Simulation summary

Formula  Space group  System  Theory  Result
TbNaO2  R-3m  -  PBEsol  cell volume per atom 13.9 A^3/atom
RhPdSc2  P4/mmm  -  PET-OMat-S (machine-learned potential)  lowest zone-centre optic mode frequency (negative when imaginary) 32.50 cm-1
MnCd3S3Se  Amm2  -  TASK  max. atomic spin moment ms 4.443 μB
ordered TiP0.5Sb0.5  P63/mmc  -1% strain applied along the [11-20] axis  r²SCAN  DOS within ~0.2 eV of EF 0.354 states/eV per atom; energy relative to the unstrained structure 1.003 meV atom⁻¹; uniaxial stress (+ tensile, − compressive) -1.542 GPa
Pb7Lu3  Cmmm  -  PET-OMat-S (machine-learned potential)  lowest zone-centre optic mode frequency (negative when imaginary) 24.41 cm-1
ReMoNb2Se8  P3m1  -  MS0  DOS within ~0.4 eV of EF 0.508 states/eV per atom
SnPbLa2O6  R3  -  r²SCANh  onset energy of strong light absorption (abs. coeff. 10/μm) 4.166 eV; 589 nm reflectivity 13.59 %; optical constant n at 589 nm 2.168; extinction coefficient k at 589 nm 0.000; optical constant n at 193 nm 2.476; extinction coefficient k at 193 nm 0.884
NaP3O8  C2/m  -  r²SCAN  orientationally averaged effective hole mass (harmonic average) 1.614 m0; median optical transition energy 13.90 eV